Simulation summary

Formula  System  Method  Remark  Thermodynamic energy threshold E_thr at 0 K [eV]
ion-pair production in the gas phase (e + NiOCl → NiO⁺ + Cl⁻ + e)  -  ωB97M-V//ωB97X-D3(BJ)  not checked against measurements  9.08
the gas-phase dissociative ionization e⁻ + IrCp(CO)(CNMe) → IrCp(CNMe) + CO⁺ + 2 e⁻  CNMe: methyl isocyanide  PBE0-D3(BJ)//ωB97X-D3(BJ)  not checked against measurements; a ground state's spin is unsure  17.11
the gas-phase dissociative electron attachment e⁻ + IrO2F → IrO2⁻ + F  -  CCSD(T)//ωB97X-D3(BJ)  not checked against measurements; some of this molecule's thresholds have a large triples correction  0.48
dissociative electron attachment to gas-phase CF₃CH₂I yielding F⁻ and CH₂ICF₂  parent molecule: 1,1,1-trifluoro-2-iodoethane  PBE0-D3(BJ)//ωB97X-D3(BJ)  not checked against measurements  1.77
gas-phase dissociative electron attachment e⁻ + Zn(OiPr) → Zn + OiPr⁻  -  CCSD(T)//ωB97X-D3(BJ)  not checked against measurements  -0.39
dissociative electron attachment to gas-phase HfCl₃(OH) yielding Cl⁻ and HfCl₂(OH)  -  CCSD(T)//ωB97X-D3(BJ)  not checked against measurements  1.72
gas-phase dissociative ionization e⁻ + BMe(OH) → B(OH)⁺ + CH3 + 2 e⁻  -  B2GP-PLYP-D3(BJ)//ωB97X-D3(BJ)  not checked against measurements  11.93
reaction Co(O)H₂(g) + e⁻ → CoH₂⁻(g) + O(g)  -  PBE0-D3(BJ)//ωB97X-D3(BJ)  not checked against measurements; the double hybrid and the other functionals disagree; a species has a lower, rearranged form; the neutral has a lower form  1.39